According to LAK on r2SCAN geometries, a Ga atom (bonded to 5 O; 3.82 Å from the defect) at an O vacancy holding two H (charge +2; as one H on metal and a hydroxyl; the missing O was bonded to 3 In and 1 Zn; nearest metals In at 2.0 Å, Zn at 2.1 Å, In at 2.3 Å, In at 2.7 Å and Ga at 3.1 Å) in amorphous InGaZnO_x (In/Ga/Zn molar ratio 4/2/3) (remark: such values missed their lab check; a learned potential made the glass) has a ⁷¹Ga quadrupolar coupling constant C_Q of 7.2 MHz.
At the r2SCAN level, a Ga atom (bonded to 5 O; 3.50 Å from the defect) at interstitial H (charge -1; as H on metal; nearest metals Zn at 1.6 Å, In at 2.1 Å, Zn at 2.1 Å, Ga at 3.0 Å and In at 3.2 Å) in low-density amorphous InGaZnO4 (4.75 g/cm³) (remark: such values missed their lab check; a learned potential made the glass; usually not the lowest form at this charge) shows a ⁷¹Ga quadrupolar coupling constant C_Q of 4.7 MHz and an EFG asymmetry parameter η of 0.47.